DFT results

Formula & Symmetry & Case & Functional & Remark & Result \\
\hline
amorphous indium gallium zinc oxide with an atomic ratio of In:Ga:Zn = 1:1:4 & - & O atom (bonded to 1 In, 1 Ga and 1 Zn; 3.88 Å from the defect) at interstitial H (charge +1; as a hydroxyl; nearest metals Ga at 2.5 Å, Zn at 2.5 Å, Zn at 2.5 Å, Zn at 2.6 Å and Zn at 2.9 Å) & HSE06 on r2SCAN geometries & such values missed their lab check; a learned potential made the glass & quadrupole coupling C_Q of ¹⁷O 5.49 MHz \\
amorphous Si3N4, surface groups: 4.3 NH2/nm² + 4.3 NH/nm² & - & reaction N-H* + HfCl4 → N-HfCl3* + HCl at a full inhibitor layer of acetic acid (bound by AcOH + NH2* → C2H3O2* + NH3; 4.3 per nm²), surface cell area 1.16 nm², p = 10 Pa & transition-state theory on r2SCAN+rVV10 & not checked against measurements; its edge-sharing tetrahedra may be unusually reactive; one patch of a glass that a learned potential made; the slab has a lower form; with estimated vibrations & log10 of the net rate per site in s⁻¹, ignoring competing reactions (150 °C) -12.8; log10 of the net rate per site in s⁻¹, ignoring competing reactions (250 °C) -7.8; log10 of the net rate per site in s⁻¹, ignoring competing reactions (350 °C) -4.4 \\
reaction Ru(cymene)* → Ru* + cymene* on Ru(0001) & - & cymene: p-cymene & harmonic transition-state theory on RPBE//rev-vdW-DF2 & the saddle has no imaginary mode on a rigid slab & log10 of the forward rate constant in s⁻¹ (200 °C) -6.3; log10 of the forward rate constant in s⁻¹ (300 °C) -3.1; log10 of the forward rate constant in s⁻¹ (400 °C) -0.9; log10 of the backward rate constant in s⁻¹ (300 °C, per site at unit coverages) 3.6 \\
amorphous HfO2 with 6.7 OH/nm² & - & reaction [C6H13S]* + Hf(NMe2)4 → NMe2* + [C6H13S]Hf(NMe2)3 (Hf(NMe2)4 = tetrakis(dimethylamido)hafnium) at a full inhibitor layer of hexanethiol (bound by HexSH + OH* → C6H13S* + H2O; 4.2 per nm²), less one molecule per cell,, surface cell area 1.19 nm², p = 10 Pa & transition-state theory on ωB97M-V//r2SCAN+rVV10 & not checked against measurements; from a constrained structure, not a true saddle; in the adsorbed product the ligand only bridges to the surface; one patch of a glass that a learned potential made; the constraint may raise the top; the separated products may be too high; with estimated vibrations & log10 of the net rate per site in s⁻¹, ignoring competing reactions (150 °C) -5.3; log10 of the net rate per site in s⁻¹, ignoring competing reactions (250 °C) -5.4; log10 of the net rate per site in s⁻¹, ignoring competing reactions (350 °C) -5.4 \\
initially bare Al(111), after adsorbing 14.5 O per nm² & - & 0.83 nm² cell & rev-vdW-DF2//r2SCAN+rVV10 & r2SCAN+rVV10 missed its lab check on level shifts & work function 5.09 eV; change in work function from the unmodified surface 0.85 eV \\
gaseous AuMe3(PMe3) & - & name: trimethyl(trimethylphosphine)gold & PBE0-D3(BJ)//ωB97X-D3(BJ) & not checked against measurements; the ion is at best metastable; a dipole-bound anion wouldn't show in this basis & adiabatic electron affinity (the anion is in loosely held pieces) -0.24 eV \\
a free-standing (001) film of 6 cation layers cut from polar orthorhombic (Pca21) Hf0.5Zr0.5O2 & - & polar axis c, Hf and Zr in alternate planes, 1×2 cell, with 2 × (OH⁻ added on the positive face and H⁺ added on the negative face), doped with 1 Sr for Hf and 1 O vacancy per 53 Å² cell, dopants in the outermost cation layer at the polarization's positive face & one-shot HSE06 on r2SCAN+rVV10 orbitals and geometries & not checked against measurements; includes a lasting rearrangement of the host & solution energy (taking up rock-salt SrO and giving off monoclinic HfO2) -1.323 eV per Sr \\
O vacancy near the interface of HfO2/SiO2 on Si(001) & - & 2.2 Å into the amorphous SiO2 from interface 1, the upper (001) face of Si against SiO2, at a site bonded to 2 Si, Fermi level at the VBM of Si, against O2 molecules & r²SCAN & one site in one model; not converged with the cell's size; not checked against measurements & formation energy (charge +2) 7.91 eV; formation energy (charge +1) 6.70 eV \\
interstitial Mg in a-SiOₓ with stoichiometry parameter x = 1.5 & - & charge state q = +1, electron chemical potential at midgap, average over the cells' most stable sites & r2SCAN+rVV10 on r2SCAN geometries & not checked against measurements; the glass is a bond-switching model; the glass settled further in some cells & solution energy (against bulk Mg) 1.07 eV; solution energy (against a free Mg atom) -0.74 eV \\
gas-phase dissociation AlH3(PMe3)⁻ (in loosely held pieces) → AlH2(PMe3) + H⁻ & - & - & ωB97M-V//ωB97X-D3(BJ) & not checked against measurements; the ion is at best metastable; a dipole-bound anion wouldn't show in this basis & dissociation energy at 0 K 2.37 eV \\
TaF4 adsorbed on the (10-12) facet of TaSi2 with Si as the terminating layer & - & - & RPBE//rev-vdW-DF2 & the same calculation in rev-vdW-DF2 missed its lab check on binding energies & harmonic free energy of adsorption at 10 Pa (200 °C) -0.12 eV; harmonic free energy of adsorption at 10 Pa (300 °C) 0.15 eV; harmonic free energy of adsorption at 10 Pa (400 °C) 0.42 eV \\
B-substituted wurtzite AlN (4.17% cation-site substitution) & - & (0001)-oriented film at 0% epitaxial strain, biaxial, one Al46B2N48 special quasirandom structure, uniform switching through the hexagonal layered (h-BN-type) phase & HSE06 on r2SCAN+rVV10 geometries & - & computed band gap (at the transition state) 4.82 eV \\
water molecule taken up intact or as two OH groups by an amorphous oxide of indium, gallium and zinc in the atomic ratio 1:1:2 & - & mean of void-adjacent sites & r²SCAN & a learned potential made the glass; not checked against measurements, and a related check on crystals missed & energy as two hydroxyls less that as the whole molecule -0.56 eV \\
4H-SiC & P63mc & Fe on Si's site, 4H polytype, charge +1, spin 3/2, on the hexagonal site of Si, about C3v symmetry, nucleus: Fe with 4 C at 1.94 to 1.95 Å, part of the defect and with the most spin & HSE & transition-metal guests' couplings missed their lab check; the ground state is unsure; the orbital term is left out, and may be large & isotropic ⁵⁷Fe hyperfine coupling a -8.64 MHz; axial ⁵⁷Fe hyperfine coupling b (A∥ = a + 2b) 3.23 MHz \\
gas-phase ligand exchange Ir(acac)(CO)2 + AlH3 → IrH(CO)2 + AlH2(acac) & - & acac: acetylacetonate & ωB97M-V//ωB97X-D3(BJ) & not checked against measurements; part of the path wasn't followed, so the barrier may be higher & transition-state enthalpy at 298 K (relative to the separated reactants, singlet path, step 2 of 2) -133.3 kJ/mol \\
second intermediate in the aqueous cleavage of the Si-Ge bond of Si(OSiH3)3-GeH3 (a cluster model of SiGe under its native oxide) by HF2⁻ & - & 3 further explicit waters, etchant at 1 mol/L, associative path; at this point: with the bond broken and a new group on the center & ωB97M-V/SMD//B3LYP-D4 & - & intrinsic atomic orbital charge on the central Si 2.00 e; intrinsic atomic orbital charge on the leaving Ge -0.39 e; Si-F Wiberg bond order (new bond) 0.63 \\